Simulation summary

## Ca3SnTe4 (calcium tin telluride) in R-3m
HSE06 results
theoretical smallest valence-to-conduction band separation at the same k-point: 1.92 eV